Simulation summary

Sr₃YZn₄ (#123), (110) surface plane, film thickness 5.3 Å; r²SCAN (remark: doubtful); mean density of states in a window of roughly ±0.2 eV centred on E_F: 0.708 states/eV per atom
Ru3B (Cmcm), (110) surface, 13.3 Å film; r²SCAN; mean density of states in a window of roughly ±0.2 eV centred on E_F: 0.902 states/eV per atom